{"formula": "gas-phase reaction Ta(iPr)Cl4 → TaCl4 + iPr", "xc": "a collision-limit estimate on PBE0-D3(BJ)", "remark": "not checked against measurements", "log10 of an upper bound on the high-pressure rate constant in s⁻¹ (200 °C)": -1.3, "log10 of an upper bound on the high-pressure rate constant in s⁻¹ (300 °C)": 2.3, "log10 of an upper bound on the high-pressure rate constant in s⁻¹ (400 °C)": 4.8}
{"formula": "gas-phase reaction WO2H2 → WO2H + H", "xc": "a collision-limit estimate on ωB97M(2)//PBE0-D3(BJ)", "remark": "not checked against measurements", "log10 of an upper bound on the high-pressure rate constant in s⁻¹ (200 °C)": -20.4, "log10 of an upper bound on the high-pressure rate constant in s⁻¹ (300 °C)": -13.8, "log10 of an upper bound on the high-pressure rate constant in s⁻¹ (400 °C)": -9.2}
{"formula": "gas-phase reaction GaCl2Br → GaCl2 + Br", "xc": "a collision-limit estimate on r²SCAN-D4//PBE0-D3(BJ)", "remark": "not checked against measurements", "log10 of an upper bound on the high-pressure rate constant in s⁻¹ (200 °C)": -20.9, "log10 of an upper bound on the high-pressure rate constant in s⁻¹ (300 °C)": -14.4, "log10 of an upper bound on the high-pressure rate constant in s⁻¹ (400 °C)": -9.8}
{"formula": "gas-phase reaction [AlMe2F]2 → 2 AlMe2F", "xc": "a collision-limit estimate on ωB97M(2)//PBE0-D3(BJ)", "remark": "not checked against measurements", "log10 of an upper bound on the high-pressure rate constant in s⁻¹ (200 °C)": 0.9, "log10 of an upper bound on the high-pressure rate constant in s⁻¹ (300 °C)": 4.3, "log10 of an upper bound on the high-pressure rate constant in s⁻¹ (400 °C)": 6.7}
{"formula": "the gas-phase reaction InMe2(OCH2CF3) → InMe2 + OCH2CF3", "xc": "a collision-limit estimate on ωB97M(2)//PBE0-D3(BJ)", "remark": "not checked against measurements", "log10 of an upper bound on the high-pressure rate constant in s⁻¹ (200 °C)": -20.9, "log10 of an upper bound on the high-pressure rate constant in s⁻¹ (300 °C)": -13.8, "log10 of an upper bound on the high-pressure rate constant in s⁻¹ (400 °C)": -8.7}
{"formula": "the gas-phase reaction SiH3I → SiH3 + I", "xc": "a collision-limit estimate on r²SCAN-D4//PBE0-D3(BJ)", "remark": "not checked against measurements", "log10 of an upper bound on the high-pressure rate constant in s⁻¹ (200 °C)": -15.9, "log10 of an upper bound on the high-pressure rate constant in s⁻¹ (300 °C)": -10.2, "log10 of an upper bound on the high-pressure rate constant in s⁻¹ (400 °C)": -6.3}
{"formula": "gas-phase reaction Pd(PMe3)4 → Pd(PMe3)3 + PMe3", "xc": "a collision-limit estimate on ωB97M(2)//PBE0-D3(BJ)", "remark": "not checked against measurements", "log10 of an upper bound on the high-pressure rate constant in s⁻¹ (200 °C)": 10.5, "log10 of an upper bound on the high-pressure rate constant in s⁻¹ (300 °C)": 12.3}
{"formula": "gas-phase reaction AlH2Br → AlHBr + H", "xc": "a collision-limit estimate on CCSD(T)//PBE0-D3(BJ)", "remark": "not checked against measurements", "log10 of an upper bound on the high-pressure rate constant in s⁻¹ (200 °C)": -21.8, "log10 of an upper bound on the high-pressure rate constant in s⁻¹ (300 °C)": -15.0, "log10 of an upper bound on the high-pressure rate constant in s⁻¹ (400 °C)": -10.3}
{"formula": "gas-phase reaction CoCp(C4H6) → Co(C4H6) + Cp", "case": "C4H6: butadiene", "xc": "a collision-limit estimate on r²SCAN-D4//PBE0-D3(BJ)", "remark": "not checked against measurements; a ground state's spin is unsure", "log10 of an upper bound on the high-pressure rate constant in s⁻¹ (200 °C)": -24.5, "log10 of an upper bound on the high-pressure rate constant in s⁻¹ (300 °C)": -16.5, "log10 of an upper bound on the high-pressure rate constant in s⁻¹ (400 °C)": -10.9}
{"formula": "gas-phase reaction Cr(CO)5(CNMe) → Cr(CO)5 + CNMe", "case": "CNMe: methyl isocyanide", "xc": "a collision-limit estimate on r²SCAN-D4//PBE0-D3(BJ)", "remark": "not checked against measurements", "log10 of an upper bound on the high-pressure rate constant in s⁻¹ (200 °C)": -3.5, "log10 of an upper bound on the high-pressure rate constant in s⁻¹ (300 °C)": 0.4, "log10 of an upper bound on the high-pressure rate constant in s⁻¹ (400 °C)": 3.1}
{"formula": "gas-phase reaction GaMe2(tBu) → GaMe2 + tBu", "xc": "a collision-limit estimate on CCSD(T)//PBE0-D3(BJ)", "remark": "not checked against measurements", "log10 of an upper bound on the high-pressure rate constant in s⁻¹ (200 °C)": -11.6, "log10 of an upper bound on the high-pressure rate constant in s⁻¹ (300 °C)": -6.3, "log10 of an upper bound on the high-pressure rate constant in s⁻¹ (400 °C)": -2.5}
{"formula": "gas-phase reaction Mo(PhEt)(CO)3 → Mo(PhEt)(CO)2 + CO", "case": "PhEt: ethylbenzene", "xc": "a collision-limit estimate on PBE0-D3(BJ)", "remark": "not checked against measurements", "log10 of an upper bound on the high-pressure rate constant in s⁻¹ (200 °C)": -7.6, "log10 of an upper bound on the high-pressure rate constant in s⁻¹ (300 °C)": -3.1, "log10 of an upper bound on the high-pressure rate constant in s⁻¹ (400 °C)": 0.1}
{"formula": "gas-phase reaction B(NH2)(NMe2)2 → B(NMe2)2 + NH2", "xc": "a collision-limit estimate on r²SCAN-D4//PBE0-D3(BJ)", "remark": "not checked against measurements", "log10 of an upper bound on the high-pressure rate constant in s⁻¹ (200 °C)": -34.3, "log10 of an upper bound on the high-pressure rate constant in s⁻¹ (300 °C)": -25.0, "log10 of an upper bound on the high-pressure rate constant in s⁻¹ (400 °C)": -18.5}
{"formula": "gas-phase reaction Fe(guan)3 → Fe(guan)2 + guan", "case": "guan: N,N'-diisopropyl-2-dimethylamidoguanidinato", "xc": "a collision-limit estimate on PBE0-D3(BJ)", "remark": "not checked against measurements; a ground state's spin is unsure", "log10 of an upper bound on the high-pressure rate constant in s⁻¹ (200 °C)": 5.8, "log10 of an upper bound on the high-pressure rate constant in s⁻¹ (300 °C)": 8.7, "log10 of an upper bound on the high-pressure rate constant in s⁻¹ (400 °C)": 10.7}
{"formula": "the gas-phase reaction AlMe2(OtBu) → AlMe(OtBu) + Me", "xc": "a collision-limit estimate on PBE0-D3(BJ)", "remark": "not checked against measurements", "log10 of an upper bound on the high-pressure rate constant in s⁻¹ (200 °C)": -18.4, "log10 of an upper bound on the high-pressure rate constant in s⁻¹ (300 °C)": -12.0, "log10 of an upper bound on the high-pressure rate constant in s⁻¹ (400 °C)": -7.5}
{"formula": "the gas-phase reaction PtMe2(PMe3)2 → PtMe2(PMe3) + PMe3", "xc": "a collision-limit estimate on CCSD(T)//PBE0-D3(BJ)", "remark": "not checked against measurements", "log10 of an upper bound on the high-pressure rate constant in s⁻¹ (200 °C)": -0.4, "log10 of an upper bound on the high-pressure rate constant in s⁻¹ (300 °C)": 3.1, "log10 of an upper bound on the high-pressure rate constant in s⁻¹ (400 °C)": 5.6}
{"formula": "gas-phase reaction Bi(SiMe3)3 → Bi(SiMe3)2 + SiMe3", "xc": "a collision-limit estimate on PBE0-D3(BJ)", "remark": "not checked against measurements", "log10 of an upper bound on the high-pressure rate constant in s⁻¹ (200 °C)": -5.4, "log10 of an upper bound on the high-pressure rate constant in s⁻¹ (300 °C)": -0.9, "log10 of an upper bound on the high-pressure rate constant in s⁻¹ (400 °C)": 2.3}
{"formula": "gas-phase reaction AlMeF2 → AlMeF + F", "xc": "a collision-limit estimate on PBE0-D3(BJ)", "remark": "not checked against measurements", "log10 of an upper bound on the high-pressure rate constant in s⁻¹ (200 °C)": -52.3, "log10 of an upper bound on the high-pressure rate constant in s⁻¹ (300 °C)": -40.1, "log10 of an upper bound on the high-pressure rate constant in s⁻¹ (400 °C)": -31.6}
{"formula": "gas-phase reaction GeCl3(OEt) → GeCl2(OEt) + Cl", "xc": "a collision-limit estimate on ωB97M(2)//PBE0-D3(BJ)", "remark": "not checked against measurements", "log10 of an upper bound on the high-pressure rate constant in s⁻¹ (200 °C)": -24.9, "log10 of an upper bound on the high-pressure rate constant in s⁻¹ (300 °C)": -17.5, "log10 of an upper bound on the high-pressure rate constant in s⁻¹ (400 °C)": -12.4}
{"formula": "the gas-phase reaction TaF4(OiPr) → TaF4 + OiPr", "xc": "a collision-limit estimate on ωB97M(2)//PBE0-D3(BJ)", "remark": "not checked against measurements", "log10 of an upper bound on the high-pressure rate constant in s⁻¹ (200 °C)": -32.1, "log10 of an upper bound on the high-pressure rate constant in s⁻¹ (300 °C)": -23.2, "log10 of an upper bound on the high-pressure rate constant in s⁻¹ (400 °C)": -16.9}
{"formula": "gas-phase reaction Ti(iBu)(NMe2)3 → Ti(NMe2)3 + iBu", "xc": "a collision-limit estimate on r²SCAN-D4//PBE0-D3(BJ)", "remark": "not checked against measurements", "log10 of an upper bound on the high-pressure rate constant in s⁻¹ (200 °C)": -7.3, "log10 of an upper bound on the high-pressure rate constant in s⁻¹ (300 °C)": -2.4, "log10 of an upper bound on the high-pressure rate constant in s⁻¹ (400 °C)": 1.0}
{"formula": "gas-phase reaction ZrCl3(acac) → ZrCl3 + acac", "case": "acac: acetylacetonato", "xc": "a collision-limit estimate on PBE0-D3(BJ)", "remark": "not checked against measurements", "log10 of an upper bound on the high-pressure rate constant in s⁻¹ (200 °C)": -33.7, "log10 of an upper bound on the high-pressure rate constant in s⁻¹ (300 °C)": -24.3, "log10 of an upper bound on the high-pressure rate constant in s⁻¹ (400 °C)": -17.7}
{"formula": "the gas-phase reaction CuEt → Cu + Et", "xc": "a collision-limit estimate on PBE0-D3(BJ)", "remark": "not checked against measurements", "log10 of an upper bound on the high-pressure rate constant in s⁻¹ (200 °C)": -5.6, "log10 of an upper bound on the high-pressure rate constant in s⁻¹ (300 °C)": -1.7, "log10 of an upper bound on the high-pressure rate constant in s⁻¹ (400 °C)": 1.0}
{"formula": "gas-phase reaction Sc(iPrCp)3 → Sc(iPrCp)2 + iPrCp", "xc": "a collision-limit estimate on PBE0-D3(BJ)", "remark": "not checked against measurements", "log10 of an upper bound on the high-pressure rate constant in s⁻¹ (200 °C)": -9.3, "log10 of an upper bound on the high-pressure rate constant in s⁻¹ (300 °C)": -3.8, "log10 of an upper bound on the high-pressure rate constant in s⁻¹ (400 °C)": 0.1}